Calculated properties

sodium germanate in Cmc21, orthorhombic, at 300 K; r²SCAN; frequency below which heat is carried (50%) 59 cm-1; frequency below which heat is carried (90%) 184 cm-1
ordered Ga1.5Al0.5O3 in R-3, rhombohedral, at 600 K; r²SCAN; frequency below which heat is carried (50%) 94 cm-1; frequency below which heat is carried (90%) 208 cm-1
cadmium metaphosphate in C2/c, monoclinic, at 300 K; r²SCAN; frequency below which heat is carried (50%) 37 cm-1; frequency below which heat is carried (90%) 206 cm-1
Ag2In2SiS6 in Cc, monoclinic, at 300 K; r²SCAN; frequency below which heat is carried (50%) 18 cm-1; frequency below which heat is carried (90%) 67 cm-1